First-principles data

gas-phase reaction SnCp2 → SnCp + Cp by a collision-limit estimate on PBE0-D3(BJ) (remark: not checked against measurements) -> log10 of an upper bound on the high-pressure rate constant in s⁻¹ (200 °C) -10.0, log10 of an upper bound on the high-pressure rate constant in s⁻¹ (300 °C) -4.8, log10 of an upper bound on the high-pressure rate constant in s⁻¹ (400 °C) -1.2
the reaction CCO* → C2* + O* on Rh(111) precovered with 3.0 CHC per nm², 1.01 nm² cell by r2SCAN+rVV10//rev-vdW-DF2 (remark: the same calculation in rev-vdW-DF2 missed its lab check on clean surfaces' barriers; the slab's lower magnetic state isn't used) -> activation barrier from the adsorbed reactant 2.78 eV, reverse activation barrier from the separately adsorbed products 1.69 eV, energy of the transition state less that on the clean surface, both relative to the gas 0.28 eV
WSSe bilayer at 50% of the way from AbA BcB to AbA CaC stacking, upper layer Se-W-S and lower layer S-W-Se (bottom to top), 2 GPa out-of-plane compression, bottom-to-top site notation, anions capitalized by optB86b-vdW (remark: not checked against measurements; sensitive to the choice of valence shells) -> energy (enthalpy) relative to AbA BcB stacking 25.73 meV per unit cell, interlayer spacing between the facing atomic planes 3.137 Å
out-diffusion of P at the hexagonal MoSi2(10-11) surface terminated by Si, P_sub → P_ads at 1.4 atoms nm⁻², minimum-energy sites, subsurface site taken within the first 2.15 Å by RPBE on rescaled rev-vdW-DF2 geometries (remark: not checked against measurements; a host atom moved far off its site; metastable, as a structure with a displaced host atom lies over 1 eV lower; the saddle leads to a state with a displaced host atom) -> overall barrier (without zero-point energy) 0.69 eV
gaseous RhMe3, name: trimethylrhodium by G0W0@ωB97X-D3(BJ)//ωB97X-D3(BJ) (remark: not checked against measurements) -> binding energy of occupied level 7 (counted from the highest, with levels of like energy grouped) 21.5 eV
TiSi2O6 (amorphous), one CO molecule, at one cell's bottleneck, in a ring of 2 Ti, 4 Si and 6 O atoms, centred 1.91 Å from the nearest atom of the undisturbed glass, closest contact O to O 2.55 Å by rev-vdW-DF2 on r2SCAN+rVV10 geometries (remark: not checked against measurements; a learned potential made the glass; counted from a lower form of the glass) -> barrier to diffusion (highest point of the easiest path through the glass, relative to the lowest site) 1.29 eV
fluorinated (-111) surface of monoclinic HfO2 with 18.3 F atoms per nm², Cl atom (bonded to Zr, and to Hf of the surface) of intact adsorbed ZrCl4, adsorption density 0.76 nm⁻² by r2SCAN on r2SCAN+rVV10 geometries (remark: the surface is metastable, as it has a lower form; partly dissociated, with a bond stretched by over 18%) -> Bader charge of Cl (ground state) -0.63 e, Bader charge of Cl (with the core hole, counting its charge) 0.06 e, adsorbate's gain of Bader electrons with the core hole (which overstates the charge transfer) 0.22
ZnInGaO4 [R3m], P on O's site, ordered model, (3 Ga + 1 Zn)-coordinated O site, charge -1, no free-carrier scattering, 1e20 defects/cm³ by r2SCAN + T-matrix and Boltzmann transport (remark: this method missed its lab check on dopants that give free carriers; the defect's scattering is probably a little low; the real, disordered material conducts heat much less well) -> mean phonon-defect scattering rate from the force-constant change alone (0.5 THz) 0.11 ns⁻¹, mean phonon-defect scattering rate from the force-constant change alone (1 THz) 2.5 ns⁻¹
one molybdenum atom incorporated on the silicon sublattice of TiSi at 3.4 Å below the Si/Ti-terminated (210) face, axes labelled so that b < c < a by rev-vdW-DF2 (remark: this method missed its lab check on pure metals) -> substitution energy (Mo taken from solid Mo, Si returned to solid Si) 2.70 eV, segregation energy (from the like site 5.0 Å deep, negative if this site is favored) -0.08 eV
gas-phase reaction of Ti(N(CH3)2)4 with H2O2 to form Ti(N(CH3)2)3(OOH) and HN(CH3)2 by PBE0-D3(BJ)//ωB97X-D3(BJ) (remark: the same calculation in ωB97M-V missed its lab check on transition metals' reaction enthalpies) -> reaction enthalpy at 298 K -65.6 kJ/mol
amorphous indium gallium oxide with an atomic In:Ga ratio of 3:1, 13 non-hydroxyl O atoms (those within 4 Å of the defect) at interstitial H (charge -1; as a hydroxyl; nearest metals Ga at 2.3 Å, In at 2.7 Å, In at 2.8 Å, In at 2.9 Å and In at 3.1 Å) by r2SCAN (remark: not checked against measurements; a learned potential made the glass; metals trap two of the electrons, and in HSE06 such forms are almost never as stable as charge +1; includes a lasting rearrangement of the glass; without the cell's charged background, about 0.2 eV higher per unit of positive charge) -> mean initial-state O 1s binding-energy shift (relative to the same atoms without the defect) -0.15 eV
sinoite (Si2N2O), substitutional P on the Si site next to substitutional C on the N site, charge -1, spin 1/2, about C1 symmetry, nucleus: Si with 1 O at 1.63 Å and 3 N at 1.73 to 1.75 Å, 2.99 Å from the atom with the most spin by HSE06 (remark: this charge is never the stable one; the isotropic part lacks core polarization) -> principal ²⁹Si hyperfine value (smallest in size) 4.65 MHz, principal ²⁹Si hyperfine value (middle in size) 7.56 MHz, principal ²⁹Si hyperfine value (largest in size) 8.46 MHz
Mo [No. 229], substitutional Si dopant, periodic simulation cell of 108 sites by r2SCAN -> Bader charge of Si -0.55 e, shortest Si-Mo distance 2.74 Å, displacement of Si off the lattice site 0.00 Å, coordination number of Si 8, relaxation volume -3.1 Å³, isotropic value of the elastic dipole tensor -5.3 eV
amorphous In-Ga-Zn oxide (In:Ga:Zn = 1:4:1), Zn atom (bonded to 5 O; 3.84 Å from the defect) at an O vacancy with one H 2.0 Å away (charge -1; as H on metal; the missing O was bonded to 1 In and 2 Ga; the metals nearest to the vacant site are Ga at 1.5 Å, In at 1.6 Å, Ga at 2.3 Å, Ga at 3.3 Å and Zn at 3.6 Å) by r2SCAN (remark: such values missed their lab check; a learned potential made the glass; metals trap two of the electrons, and in HSE06 such forms are almost never as stable as charge +1) -> quadrupole coupling C_Q of ⁶⁷Zn -16.5 MHz, field-gradient asymmetry η 0.55
Si-Si scission by HF(aq) (Si model cluster: SiH2(SiH3)-SiH3), associative attack at 1 molar etchant, with 2 more water molecules included explicitly by PBE0-D3(BJ)/SMD//B3LYP-D4 (remark: this method missed its lab check) -> Gibbs energy barrier at 25 °C (largest rise from the reactants or any minimum reached first) 120.3 kJ/mol, log10 of the Eyring rate per bond in s⁻¹ (25 °C, 1 mol/L of etchant) -8.3
anatase TiO2/HfO2 (100) superlattice, 2 and 1 cation planes in turn, stress-free, space group Imma, the ideal anatase cell's axes by PBEsol on r2SCAN+rVV10 geometries (remark: not checked against measurements; functionals give different space groups) -> mean Born effective charge of O along a -3.08 e, mean Born effective charge of O along b -2.99 e, mean Born effective charge of O along c -2.74 e